{"formula": "PdTeSe (010)", "sg": "P2_1/m", "case": "t_film = 5.9 Å", "xc": "HLE17", "workfunction [eV]": 6.2}
{"formula": "IrCoNi2Al4 (100)", "sg": "I4mm", "case": "t_film = 6.0 Å", "xc": "DFT (PBEsol)", "workfunction [eV]": 4.9}
{"formula": "SrMnRhGe2 (100)", "sg": "I-4m2", "case": "t_film = 4.1 Å", "xc": "DFT (PBEsol)", "workfunction [eV]": 3.4}
{"formula": "Co2PtTe6 (11-20)", "sg": "P-31m", "case": "t_film = 10.0 Å", "xc": "HSE03", "workfunction [eV]": 5.1}
{"formula": "Sc3Pt2Ag3 (10-10)", "sg": "P-62m", "case": "t_film = 6.3 Å", "xc": "HSEsol", "workfunction [eV]": 3.7}
{"formula": "IrRhNi2Al4", "case": "(11-20) surface slab, ≈8-Å-thick layer, film plane {110} in the underlying cubic frame, outermost Al exchanged for Ga", "xc": "N12", "workfunction [eV]": 4.5}
{"formula": "Ru2Co3", "sg": "Immm", "case": "(001) surface, 12.6 Å film", "xc": "HISS", "remark": "doubtful: the run may have ended in a false, metastable or unconverged electronic or spin state", "workfunction [eV]": 3.8}
{"formula": "CoIn (10-10)", "sg": "P6/mmm", "case": "t_film = 10.4 Å", "xc": "HISS", "workfunction [eV]": 3.9}
{"formula": "La3NTeSe (010)", "sg": "P2_1/m", "case": "t_film = 4.2 Å", "xc": "DFT (r2SCAN)", "workfunction [eV]": 2.3}
{"formula": "TiCoAl4 (010)", "sg": "Amm2", "case": "t_film = 7.8 Å", "xc": "DFT (LDA)", "workfunction [eV]": 4.2}
{"formula": "Ga2PAs", "case": "(0001) film, about 13 Å thick, with In for the outermost Ga", "xc": "DFT (r2SCAN)", "workfunction [eV]": 4.7}
{"formula": "AgCuAl4", "sg": "P3m1", "case": "(11-20) surface, 8.5 Å film", "xc": "DFT (r2SCAN)", "workfunction [eV]": 4.0}